First-principles data

| crystal | system | functional | remark | result |
|---|---|---|---|---|
| amorphous 3:2:1 indium-gallium-zinc oxide | Ga atom (bonded to 5 O; 3.84 Å from the defect) at an O vacancy holding two H (charge 0; as two H on metals; the missing O was bonded to 2 In, 1 Ga and 1 Zn; nearest metals Zn at 1.7 Å, Ga at 2.0 Å, In at 2.8 Å, In at 2.8 Å and In at 3.2 Å) | HSE06 on r²SCAN geometries | such values missed their lab check; a learned potential made the glass; includes a lasting rearrangement of the glass; the sign means little, as η is near 1 | C_Q(⁷¹Ga) -20.3 MHz |
| amorphous Ga-Zn oxide (Ga:Zn = 2:1) | Ga atom (neighbours O at 1.83, 1.84 and 1.91 Å; H at 1.64 Å; nearest metal Zn at 3.16 Å; 1.64 Å from the defect) at interstitial H (charge -1; as H on metal; nearest metals Ga at 1.6 Å, Zn at 1.8 Å, Zn at 3.0 Å, Ga at 3.4 Å and Ga at 3.4 Å) | LAK on r²SCAN geometries | such values missed their lab check; a learned potential made the glass; usually not the lowest form at this charge | C_Q(⁷¹Ga) 17.2 MHz; η_Q 0.43 |
| a-GaZnO (Ga:Zn = 5:1) | Ga atom (neighbours O at 1.80, 1.81 and 1.87 Å; H at 1.67 Å; nearest metal Ga at 2.76 Å; 1.67 Å from the defect) at an O vacancy holding one H (charge +1; as H on metal; the missing O was bonded to 3 Ga; nearest metals Ga at 1.7 Å, Ga at 1.8 Å, Ga at 2.6 Å, Ga at 3.3 Å and Ga at 3.4 Å) | LAK on r²SCAN geometries | such values missed their lab check; a learned potential made the glass; includes a lasting rearrangement of the glass | C_Q(⁷¹Ga) -19.2 MHz; η_Q 0.49 |
| amorphous In-Ga oxide (In:Ga = 1:2) | Ga atom (bonded to 4 O; 3.46 Å from the defect) at an O vacancy (charge +2; the missing O was bonded to 2 In and 1 Ga; nearest metals In at 2.1 Å, Ga at 2.2 Å, In at 2.5 Å, In at 2.9 Å and In at 3.1 Å) | LAK on r²SCAN geometries | such values missed their lab check; a learned potential made the glass; includes a lasting rearrangement of the glass | C_Q(⁷¹Ga) 15.0 MHz |
| amorphous 2:3:1 indium-gallium-zinc oxide | Ga atom (bonded to 5 O; 3.27 Å from the defect) at interstitial H (charge -1; as H on metal; nearest metals Ga at 1.9 Å, In at 1.9 Å, Ga at 3.0 Å, Ga at 3.2 Å and Ga at 3.3 Å) | HSE06 on r²SCAN geometries | such values missed their lab check; a learned potential made the glass; usually not the lowest form at this charge | C_Q(⁷¹Ga) 9.0 MHz |
| a-InGaO (In:Ga = 1:5) | Ga atom (bonded to 4 O at 1.81 to 1.95 Å), defect-free, quenched sample 8 | DFT (r2SCAN) | such values missed their lab check; a learned potential made the glass | C_Q(⁷¹Ga) 19.3 MHz; η_Q 0.83 |
| a-GaZnO (Ga:Zn = 1:1) | Ga atom (neighbours O at 1.79, 1.83, 1.89 and 1.99 Å; nearest metal Zn at 2.76 Å; 2.69 Å from the defect) at an O vacancy (charge +2; the missing O was bonded to 2 Ga and 1 Zn; nearest metals Ga at 1.8 Å, Zn at 2.5 Å, Ga at 2.6 Å, Ga at 2.7 Å and Ga at 3.4 Å) | HSE06 on r²SCAN geometries | such values missed their lab check; a learned potential made the glass; includes a lasting rearrangement of the glass | C_Q(⁷¹Ga) -18.0 MHz; η_Q 0.46 |
| amorphous In-Ga oxide (In:Ga = 1:1) | Ga atom (bonded to 5 O; 3.75 Å from the defect) at an O vacancy with one H 4.3 Å away (charge -1; as H on metal; the missing O was bonded to 1 In and 2 Ga; the metals nearest to the vacant site are Ga at 1.6 Å, Ga at 1.7 Å, In at 1.8 Å, Ga at 2.7 Å and Ga at 4.2 Å) | HSE06 on r²SCAN geometries | such values missed their lab check; a learned potential made the glass; metals trap two of the electrons, and in HSE06 such forms are almost never as stable as charge +1 | C_Q(⁷¹Ga) 13.5 MHz |
| a-Ga2O3 | Ga atom (bonded to 5 O; 3.51 Å from the defect) at interstitial H (charge +1; as a hydroxyl; nearest metals Ga at 2.4 Å, Ga at 2.5 Å, Ga at 2.5 Å, Ga at 2.6 Å and Ga at 3.0 Å) | DFT (r2SCAN) | such values missed their lab check; a learned potential made the glass | C_Q(⁷¹Ga) -22.1 MHz; η_Q 0.41 |
| amorphous 1:4:1 indium-gallium-zinc oxide | Ga atom (bonded to 4 O; 3.32 Å from the defect) at interstitial H (charge +1; as a hydroxyl; nearest metals Ga at 2.4 Å, In at 2.8 Å, Ga at 2.8 Å, Ga at 3.0 Å and In at 3.1 Å) | HSE06 on r²SCAN geometries | such values missed their lab check; a learned potential made the glass | C_Q(⁷¹Ga) 21.1 MHz |